| Formula | Symmetry | System | Functional | Substitutional energy [eV] |
|---|---|---|---|---|
| H6IrNaPb | F-43m | nickel-for-iridium substitution, 1 in 4 | PET-OMat-S (machine-learned potential) | 2.10 |